When the etch step (*Si)(*SiH)2SiBr + HBr(g) → (*Si)(*SiH)SiBr2 + *SiH2 (HBr breaking the Si-Si chain bond) on Si(110) surface with each topmost Si atom bonded to one H atom (1.25 nm² cell) is calculated with r2SCAN+rVV10 (remark: its k-points omit Γ, so the gap may be too wide), the calculated gap of the thin slab with its surface states (before the step) is 2.08 eV and the calculated gap of the thin slab with its surface states (after the step, with any gaseous product gone) is 1.99 eV.

When the band of the C-C stretch of CH bonded to two C and Ru (mixed with the skeletal bend at Ru bonded to two C and 9 Ru; the 4th highest in wavenumber of 5 such; one mode per cell) at the reacting site after the step RuCp2 → Ru(C5H5)* + C5H5* on clean Ru(0001) (1.0 nm² cell) is calculated with rev-vdW-DF2 (remark: such values missed their lab check in r2SCAN+rVV10; the product may have lower forms), the harmonic wavenumber is 975 cm-1.

When InMe3 adsorbed on GaAs(100)-(2×2), ending in As-S pairs (coverage 0.78 per nm², intact) is calculated with RPBE-D3//r2SCAN+rVV10 (remark: not checked against measurements; at best metastable, as a reacted form is lower in r2SCAN+rVV10), the adsorption energy (negative if bound) is -0.78 eV.

We ran PBEsol on the band of the S-H stretch of weakly hydrogen-bonded SH2 bonded to Zn (the 3rd highest in wavenumber of 3 such; 2 modes per cell) at the reacting site before the step S-H* + SiMe3(NMe2) → S-SiMe3* + HNMe2 on H₂S/zb-ZnS(110) (one molecule per top-layer Zn, 1/3 dissociated into SH and H) (1.2 nm² cell) (remark: not checked against measurements; rough, from few k-points) and found that its infrared intensity (per cell, summed over both in-plane directions) is 7300 km/mol.

When intact adsorbed BH3 on OH-terminated amorphous HfO₂ (6.7 OH nm⁻²) (coverage 0.84 per nm²) is calculated with r2SCAN on r2SCAN+rVV10 geometries (remark: one small patch, and a learned potential made the glass), the shift of the vacuum level by the adsorbate (relative to the adsorbate-free surface) is 0.18 eV.

We ran DD-r2SCAN on Al on C's site in 4H-SiC (P63mc) (on the quasi-cubic site of C, net spin 0 μB at charge +5 and 1 μB at charge +4) (remark: it has rearranged away from the named sites; an unsure charge correction) and found that its mass-weighted displacement ΔQ between the charge states (+5/+4) is 1.07 amu^½ Å and its largest displacement of an atom between the charge states (+5/+4) is 0.11 Å.

When interstitial N in rutile TiO2 (P42/mnm) is calculated with HSE06 (remark: this charge state isn't settled), the distance from the N atom to its nearest neighbour, O (charge +5) is 1.36 Å.

When wurtzite-type GaN with lithium substituted on 8.33% and silicon on 16.7% of the cation sites (stress-free, one quasi-random Ga36Si8Li4N48 cell, uniform polarization reversal through the layered hexagonal structure) is calculated with r2SCAN+rVV10 (remark: this method missed its lab check; real films switch at far lower fields), the intrinsic coercive field from the path's steepest slope (forward) is 48.2 MV/cm and the intrinsic coercive field from the path's steepest slope (backward) is 47.0 MV/cm.

We ran r2SCAN+rVV10 on the etch step (*O)3Si(OH) + H2O(g) + H2O(g) → (*O)2Si(OH)2 + *OH + H2O(g) (H2O breaking the Si-O back bond, with a second H2O as the proton's relay) on amorphous SiO₂ with a surface concentration of 1.4 free –OH sites/nm² (at the Si that starts bonded to O at 1.62, O at 1.64, O at 1.64 and O at 1.66 Å, whose 1.66 Å bond breaks, 1.45 nm² cell) (remark: one patch of a glass that a learned potential made; one site of one small amorphous model; the surface is metastable, as it has a lower form) and found that its zero-point correction to the activation barrier (from the adsorbed state) is -0.02 eV, its zero-point correction to the transition-state energy (relative to the separated reactants) is 0.21 eV, its zero-point correction to the co-adsorption energy of both molecules before reaction is 0.23 eV and its zero-point correction to the reaction energy (from the separated reactants to the separated products) is 0.12 eV.

When a free-standing ZrO₂ slab (parent phase: polar orthorhombic Pca21, orientation: (011), cation layers: 6) (polar axis c, with 1 × (OH⁻ added on the positive face and H⁺ added on the negative face) per 38 Å² cell) is calculated with one-shot HSE06 on r2SCAN+rVV10 orbitals and geometries (remark: not checked against measurements; the bare film is only metastable; sensitive to the arrangement of H), the change in ionisation energy from the bare film (from the bulk band edge, mean of both faces) is 0.22 eV.

We ran r2SCAN on Nb at the coincidence boundary between Ru (0001) and trigonal α-quartz SiO₂ (0001) terminated by O (substituting on the most open Ru site, one solute atom per 0.82 nm², matched at 13:4 surface cells, rotated by 13.9°, SiO2 strained by -0.9% and -0.9%) (remark: not checked against measurements; an idealized interface, with no sites tried inside the SiO2; may depend strongly on the coverage) and found that its segregation energy from a substitutional site in bulk Ru (negative if bound) is -2.36 eV.

We ran LDA on a bilayer of WSiGeN4 (N-Si-N-W-N-Ge-N from the bottom) on MoSi2N4 in AbBcBbA BcCaCcB stacking (sites lettered from the bottom, anions in capitals, strained to a common lattice) (remark: not checked against measurements) and found that its valence band maximum relative to the vacuum above is -5.794 eV and its conduction band minimum relative to the vacuum above is -4.320 eV.

When a Ga atom (bonded to 6 O; to 5 O without the defect; 2.62 Å from the defect) at interstitial H (charge +1; as a hydroxyl; nearest metals Ga at 2.3 Å, Ga at 2.5 Å, Ga at 2.6 Å, Ga at 3.0 Å and Ga at 3.2 Å) in amorphous In-Ga-O with In:Ga = 1:5 is calculated with LAK on r2SCAN geometries (remark: such values missed their lab check; a learned potential made the glass), the quadrupole coupling C_Q of ⁷¹Ga is 15.3 MHz.

When Mo((CH3)3CN)2Cl2 adsorbed on Mo(110) precovered with 11.4 O per nm² (1.75 nm² cell) is calculated with rev-vdW-DF2 (remark: this method missed its lab check on clean surfaces; the layer rearranges into a higher form than its reference, and a lower one may exist; it may split as it lands; the layer has a lower arrangement that the search missed), the adsorption energy (negative if bound) is -2.02 eV.

When Mn diffusion by exchange with a vacancy in Nb₄N₃ (I4/mmm, no. 139) (on Nb's site, paired with a vacancy of Nb) is calculated with PBEsol on r2SCAN geometries (remark: not checked against measurements; activation energies built on it missed their lab check), the migration barrier (within the (001) plane) is 3.27 eV, the upper bound on the migration barrier (in all three dimensions) is 3.51 eV and the top of the highest hop in which the guest moves (above the lowest guest-vacancy pair) is 1.08 eV.

When a Ga atom (bonded to 4 O; 2.89 Å from the defect) at an O vacancy holding one H (charge -1; as H on metal; the missing O was bonded to 2 In and 1 Ga; nearest metals In at 1.6 Å, Ga at 1.8 Å, In at 2.5 Å, Ga at 3.1 Å and Ga at 3.3 Å) in amorphous In-Ga-O with In:Ga = 1:2 is calculated with LAK on r2SCAN geometries (remark: such values missed their lab check; a learned potential made the glass; metals trap two of the electrons, and in HSE06 such forms are almost never as stable as charge +1), the quadrupole coupling C_Q of ⁷¹Ga is -15.2 MHz.

We ran HSE06 on a defect pair of Be on the B site and a H interstitial in c-boron nitride (in its lowest form at each charge) (remark: not checked against measurements) and found that its relaxation volume (charge 0) is 5.1 Å³, its slope of the formation energy with tensile biaxial strain in the (001) plane (charge 0, minimum over orientations) is -222 meV/%, its slope of the formation energy with tensile biaxial strain in the (001) plane (charge 0, maximum over orientations) is -157 meV/%, its slope of the formation energy with tensile strain under uniaxial stress along [110] (charge 0, minimum over orientations) is -139 meV/% and its slope of the formation energy with tensile strain under uniaxial stress along [110] (charge 0, maximum over orientations) is -61 meV/%.

We ran HSE06 on r2SCAN geometries on a Ga atom (bonded to 4 O; 3.45 Å from the defect) at interstitial H (charge -1; as a hydroxyl; nearest metals Ga at 2.6 Å, Ga at 2.7 Å, In at 2.9 Å, Ga at 3.0 Å and Ga at 3.4 Å) in amorphous InGaZnO4 (remark: such values missed their lab check; a learned potential made the glass; metals trap two of the electrons, and in HSE06 such forms are almost never as stable as charge +1; includes a lasting rearrangement of the glass) and found that its quadrupole coupling C_Q of ⁷¹Ga is 30.5 MHz.

When a Cl atom (in Cl5Si2; bonded to Si; Cl-Si 2.07 Å; one of 4 alike) of reacted Si2Cl6 (split into Cl5Si2 (on Ge) and Cl (on Si)) on clean, dimerized Si₀.₅Ge₀.₅(100) with p(2x2) dimer buckling (coverage 0.82 per nm²) is calculated with r2SCAN ΔSCF on r2SCAN+rVV10 geometries (remark: not checked against measurements; one random arrangement of the alloy; other products may be lower), the core-level Cl 2p3/2 binding-energy shift (relative to Cl bonded to Si in gaseous Si2Cl6) is -1.71 eV, the initial-state part of the Cl 2p3/2 shift (relative to Cl bonded to Si in gaseous Si2Cl6) is 0.07 eV and the final-state (screening) part of the Cl 2p3/2 shift (relative to Cl bonded to Si in gaseous Si2Cl6) is -1.78 eV.

We ran HSE06 on r2SCAN geometries on Ti interstitial in a-HfAl₂O₅ (charge 0, mean over cells) (remark: not checked against measurements; a learned potential made the glass; an electronic state is unsure; a lower path may be missing; charge or spin leaves the guest in some cells) and found that its barrier to migrate 10 Å from its lowest site is 3.07 eV.

When the O interstitial at the a-SiO₂/a-InGaZnO₄ interface, structural model 2 (1.9 Å into the amorphous SiO2 from interface 2, bonded to 1 O at charge +1, bonded to 1 In + 1 Si at charge -2, Fermi level at the VBM of amorphous InGaZnO4, against O2 molecules) is calculated with HSE06 (remark: one site in one model; not checked against measurements), the formation energy (charge +1) is 0.03 eV and the formation energy (charge 0) is 1.43 eV.

When a near-interface Ge dangling-bond defect backed by one Ge and two Si at SiO₂ on relaxed Si₀.₅Ge₀.₅(001) (0.5 Å into the Si0.5Ge0.5 from interface 2, total charge 0, reaction: Ge-H + HCl → Ge-Cl + H2) is calculated with HSE06 (remark: one path at one site in one model; not checked against measurements), the reverse barrier is 1.14 eV.

When a surface Al atom (bonded to 3 N; 2.0 Å below the adsorbate-free surface's top heavy atom) beside intact adsorbed SiH2Cl2 on AlN(0001) slab with three F adatoms per four first-layer Al atoms (coverage 1.00 per nm²) is calculated with r2SCAN ΔSCF on r2SCAN+rVV10 geometries (remark: its lab check passed, but had no case like this; the slab has an unscreened polarization field; the slab's own field lowers the top's lines by roughly 0.55 eV against the substrate's; its calibration, in a metal, may not carry over; at best metastable, as a reacted form is lower; a bond of the surface opens), the core-level Al 2p3/2 binding energy (from the vacuum level of the adsorbate-free surface, calibrated to one measured line) is 80.73 eV.

We ran rev-vdW-DF2 on SiFI₃* → SiI₃* + F* on the Mo/Si-terminated (110) surface of tetragonal MoSi₂ (remark: this method missed its lab check; the saddle has no imaginary mode on a rigid slab; it probably has a faster way to split; an earlier saddle may be higher) and found that its activation barrier from the adsorbed reactant is 0.61 eV and its energy of the transition state relative to the gas-phase reactant is -2.52 eV.

When a free-standing 2.91 nm thick (110) film of OsSi (Pm-3m) (14 atomic layers, 300 K, current along [001]) is calculated with PBEsol + non-self-consistent spin-orbit coupling on rescaled r2SCAN geometries (remark: not checked against measurements), the ballistic conductance per width (Fermi level shifted by -0.2 eV) is 20.4 G₀/nm, the ballistic conductance per width (Fermi level shifted by -0.1 eV) is 19.6 G₀/nm, the ballistic conductance per width (Fermi level shifted by +0.1 eV) is 14.8 G₀/nm and the ballistic conductance per width (Fermi level shifted by +0.2 eV) is 15.5 G₀/nm.

When the surface reaction ZrBr₄* + SiH₃* → ZrBr₃* + SiH₃Br* on the Si-terminated ZrSi₂(021) surface (axes c < a < b) is calculated with RPBE//rev-vdW-DF2 (remark: the saddle is only one stage's, and another may be higher; a lower path, on which other bonds change too, may exist; the barrier may be too low, as DFT didn't follow the whole path; DFT didn't follow the whole path), the activation barrier from the separately adsorbed reactants is 1.29 eV.

We ran binary-encounter-Bethe (BEB) theory on G0W0 levels//ωB97X-D3(BJ) on gaseous Hf(NH2)(NMe2) (name: amido(dimethylamido)hafnium) (remark: not checked against measurements) and found that its electron-impact ionization rate coefficient (Maxwellian electrons, kT = 2 eV) is 2.9e-15 m³/s, its electron-impact ionization rate coefficient (Maxwellian electrons, kT = 3 eV) is 1.2e-14 m³/s, its electron-impact ionization rate coefficient (Maxwellian electrons, kT = 5 eV) is 4.6e-14 m³/s and its electron-impact ionization rate coefficient (Maxwellian electrons, kT = 10 eV) is 1.7e-13 m³/s.

When the gas-phase ligand exchange Sn(N(CH3)2)4 + Zn(C2H5)2 → Sn(N(CH3)2)3(C2H5) + Zn(N(CH3)2)(C2H5) is calculated with ωB97M-V//ωB97X-D3(BJ), the Eckart tunneling factor at the highest transition state (100 °C) is 1, the Eckart tunneling factor at the highest transition state (200 °C) is 1, the Eckart tunneling factor at the highest transition state (300 °C) is 1 and the Eckart tunneling factor at the highest transition state (400 °C) is 1.

We ran B3LYP-D4/C-PCM with no outer waters on aqueous [Ti(C2H4NO2)(OH)(H2O)3]²⁺ (distorted octahedral, singlet, ligand bound by 1 O on N and 1 carbonyl O, protonated at amide N; ligand, in any protonation state: acetohydroxamate) and found that its highest harmonic wavenumber is 3794 cm-1.

When an O atom (bonded to 2 In and 2 Zn; 2.97 Å from the defect) at an O vacancy holding one H (charge +1; as H on metal; the missing O was bonded to 3 In and 1 Zn; nearest metals In at 2.1 Å, In at 2.2 Å, Zn at 2.6 Å, In at 2.7 Å and Zn at 2.9 Å) in amorphous In-Ga-Zn oxide (In:Ga:Zn = 3:1:1) is calculated with r2SCAN (remark: such values missed their lab check; a learned potential made the glass), the quadrupole coupling C_Q of ¹⁷O is 3.24 MHz and the field-gradient asymmetry η is 0.70.

When the reaction Co(CO)3(NO)(g) + 2 SiCl4(g) + 5 H2(g) → CoSi2(s) + 3 CO(g) + 1/2 N2(g) + 8 HCl(g) + H2O(g) is calculated with optB88-vdW//rev-vdW-DF2 (remark: this method missed its lab check, putting depositions too far uphill), the electronic reaction energy is 5.48 eV, the reaction free energy with each gas at 1 bar (200 °C) is 2.19 eV, the reaction free energy with each gas at 1 bar (300 °C) is 1.51 eV and the reaction free energy with each gas at 1 bar (400 °C) is 0.83 eV.

When the reaction dmap* + HI* → Hdmap* + I* on Cu(111) (Hdmap: 1-dimethylamino-2-propanol, dmap: 1-dimethylamino-2-propoxide) is calculated with rev-vdW-DF2 (remark: this method missed its lab check; a lower path, on which other bonds change too, may exist), the activation barrier from the separately adsorbed reactants is 0.41 eV.